Simulation summary

Within r2SCAN, B (interstitial) at the TiSi$_{2}$(001)∥TiN(111) coincidence interface (Strukturbericht C54 TiSi$_{2}$, N-terminated TiN) (lowest-energy site, 1 solute per 1.38 nm², 7:19 surface-cell match, 4.2° rotation, TiN strained -3.1% and -3.6%, a < b < c setting) (remark: an idealized interface, with no sites tried inside the TiN) is found to have a nearest N neighbor distance of the B solute of 1.48 Å, a net Bader charge of the B solute of 0.10 e and a Voronoi cell volume of the B solute of 10.9 Å^3.
B at the coincidence interface of Ir(111) with TiN(001) (most stable site, one solute atom per 1.02 nm², matched at 16:11 surface cells, rotated by 4.3°, TiN strained by 3.6% and 0.3%) was studied in r2SCAN (remark: an idealized interface, with no sites tried inside the TiN), where its nearest N neighbor distance of the B solute equals 1.42 Å, its net Bader charge of the B solute equals 0.95 e and its Voronoi cell volume of the B solute equals 8.9 Å^3.